Simulation summary

formula, space group, theory, result
Hf3CoN, Cmcm, DFT-r2SCAN, magnetisation μ0M in r2SCAN 0.11 T
Ni4Ir, I4/mmm, DFT-r2SCAN, magnetisation μ0M in r2SCAN 0.73 T; self-consistent anisotropy field in r2SCAN -4.7 T; self-consistent bound on the energy product in r2SCAN 0 kJ/m³; self-consistent magnetic hardness κ in r2SCAN 0.00
FeIr4, I4/m, DFT-r2SCAN, magnetisation μ0M in r2SCAN 0.00 T
LuFe4B, P6/mmm, DFT-r2SCAN, magnetisation μ0M in r2SCAN 1.28 T; self-consistent anisotropy field in r2SCAN -2.4 T; self-consistent bound on the energy product in r2SCAN 0 kJ/m³; self-consistent magnetic hardness κ in r2SCAN 0.00
Fe5Si2B, I4/mcm, DFT-r2SCAN, magnetisation μ0M in r2SCAN 0.00 T
Fe3PbGe2, Cmmm, DFT-r2SCAN, magnetisation μ0M in r2SCAN 0.00 T
Hf2Co17, R-3m, DFT-r2SCAN, magnetisation μ0M in r2SCAN 1.41 T; self-consistent anisotropy field in r2SCAN 0.9 T; self-consistent bound on the energy product in r2SCAN 398 kJ/m³; self-consistent magnetic hardness κ in r2SCAN 0.56
C40 vanadium disilicide, P6_422, DFT-r2SCAN, magnetisation μ0M in r2SCAN 0.05 T
Fe2MnGa, I4/mmm, DFT-r2SCAN, magnetisation μ0M in r2SCAN 2.01 T; self-consistent anisotropy field in r2SCAN 0.6 T; self-consistent bound on the energy product in r2SCAN 666 kJ/m³; self-consistent magnetic hardness κ in r2SCAN 0.38
Fe5B3, I4/mcm, DFT-r2SCAN, magnetisation μ0M in r2SCAN 1.86 T
MnPt, P4/mmm, DFT-r2SCAN, magnetisation μ0M in r2SCAN 0.00 T
Fe3Co4Al, P4/mmm, DFT-r2SCAN, magnetisation μ0M in r2SCAN 1.90 T
Fe2Ni9Cu, P4/mmm, DFT-r2SCAN, magnetisation μ0M in r2SCAN 1.10 T; self-consistent anisotropy field in r2SCAN -0.74 T; self-consistent bound on the energy product in r2SCAN 0 kJ/m³; self-consistent magnetic hardness κ in r2SCAN 0.00